Calculated properties

| Crystal | Symmetry | System | experiment | Theory | Remark | Result |
|---|---|---|---|---|---|---|
| AgMnAl2 | No. 123 | - | - | GGA-PBE | - | V/N 14.8 Å³ per atom |
| SrMnF5 | P212121 | - | - | PBE+U | - | cell length a 5.298 Å; b-axis length 5.609 Å; lattice parameter c 14.37 Å |
| TaVC2 | No. 166 | - | - | SCAN | - | density of states N(E) averaged over approximately E_F ± 0.2 eV 0.404 states/eV per atom; ⟨v_F⟩ 4.982 10⁵ m/s |
| Sc2YN3 | No. 139 | ε_biax = -0.75% in the (110) plane | - | CHGNet 0.3.0 (machine-learned potential) | - | energy relative to the unstrained structure 1.386 meV/atom; average in-plane normal stress (+ tensile, − compressive) -2.181 GPa |
| scandium aluminate (ScAlO3) | No. 8 | - | - | MACE-MPA-0+D3(BJ) (machine-learned potential) | - | wavenumber of the lowest-lying optical phonon at the Brillouin zone centre (negative if imaginary) 147.4 cm-1 |
| Hf3ZrS5Se3 | Pm | +3% uniaxial strain along [100] | - | PBE+D3(BJ) | - | average electron effective mass 0.48 m_0 |
| PbInSi | No. 194 | - | - | LDA | - | density of states N(E) averaged over approximately E_F ± 0.2 eV 0.401 states/eV per atom |
| GePb2C2 | No. 160 | - | - | PET-OMat-S (machine-learned potential) | doubtful: it includes the strain energy of another functional's geometry | heat of formation 0.83 eV per atom |
| body-centered cubic platinum | - | - | - | PBE+SOC | - | density of states N(E) averaged over approximately E_F ± 0.2 eV 0.979 states/eV per atom |
| diamond cubic Si | Fd-3m | - | smallest direct gap 3.43 eV (0 K, at zone centre) | r²SCAN | - | calculated smallest valence-to-conduction band gap at the same k-point 2.739 eV |
| Nb2TaP3 | No. 164 | - | - | LAK | - | density of states N(E) averaged over approximately E_F ± 0.2 eV 0.677 states/eV per atom |
| GaInSc2O6 | No. 146 | -3% axial strain along [0001] at fixed cross-section | - | HSE06 | - | calculated smallest valence-to-conduction band gap at the same k-point 5.141 eV |